Crystal & Symmetry & Functional & Result \\
\hline
Sr-Ir-Al compound SrIrAl2 & Cmcm & r²SCAN & DOS(E_F) (with SOC) 0.40 per eV per atom \\
CeMnAsO & P4/nmm & r²SCAN & magnetization M 0.00 Bohr magnetons per atom \\
Sc2Ag3In3 & Pmmm & r²SCAN & ΔH_f -0.27 eV atom⁻¹ \\
C12H18Br4 & Cc & r2SCAN+rVV10 & mean Bader effective charge Q_B of C 0.00 e; mean Bader effective charge Q_B of H 0.04 e; mean Bader effective charge Q_B of Br -0.18 e \\
Mg4Au & I4/m & r²SCAN & Mg-site V_zz 0.61 ×10²¹ V/m²; (V_xx − V_yy)/V_zz at the Mg site 0.42; unsigned quadrupole coupling constant (QCC) of Mg 2.92 MHz; highest Mg NQR frequency 0.847 MHz \\
Zr-Ni-Sn compound Zr2Ni2Sn & Cmmm & r²SCAN & intraband plasma frequency 4.21 eV; square root of the mean-square Fermi velocity 4.70 ×10⁵ m/s; ρλ 13.6 ×10⁻¹⁶ Ω m²; smallest principal plasma frequency 2.61 eV; plasma frequency along the direction where it is highest 5.65 eV; best-axis ρλ 7.92 ×10⁻¹⁶ Ω m² \\
Y2Ir2In & Immm & r²SCAN & ΔH_f -0.85 eV atom⁻¹ \\
manganese cobalt boride (Mn3CoB4) & Pm & r²SCAN & Co-site V_zz -4.58 ×10²¹ V/m²; (V_xx − V_yy)/V_zz at the Co site 0.49; unsigned quadrupole coupling constant (QCC) of Co 46.5 MHz; highest Co NQR frequency 9.71 MHz \\
Hf-Zn-Ga compound Hf2Zn2Ga & Cmmm & r²SCAN & Hf-site V_zz -18.7 ×10²¹ V/m²; (V_xx − V_yy)/V_zz at the Hf site 0.31; unsigned quadrupole coupling constant (QCC) of Hf 1523 MHz; highest Hf NQR frequency 323 MHz; Zn-site V_zz 3.26 ×10²¹ V/m²; (V_xx − V_yy)/V_zz at the Zn site 0.99 \\
FeGe2F6 & C2/c & HSE06 & calculated E_gap 1.87 eV \\
Sc6Sn2Si & P-62m & r²SCAN & Sc–Si nearest-neighbor distance 2.74 Å; Sc–Sn nearest-neighbor distance 2.95 Å \\
yttrium hafnium copper germanide (Y2HfCu4Ge4) & Immm & r²SCAN & CIELAB lightness L* 75; a* value -1; CIE 1976 b* coordinate -1; CIELAB chroma 1 \\
C10H10N6O & C2/c & HSE06 & calculated smallest direct band-gap energy E_g,dir 4.34 eV; calculated electronic band gap E_g with SOC included 4.34 eV \\
Tl2TeI2Cl4 & I4/m & r2SCAN + spin-orbit coupling & r2SCAN band gap with spin-orbit coupling 1.90 eV \\
cerium uranium oxide (Ce2UO6) & P-3m1 & r2SCAN+U & Ce magnetic moment 0.50 μ_B; U magnetic moment 0.89 μ_B \\
sodium magnesium uranium nitride (Na4MgU3N8) & R-3m & r²SCAN & m_n* parallel to the (001) plane 3.6 m_e; electron m* (∥ c) 6.6 m_e \\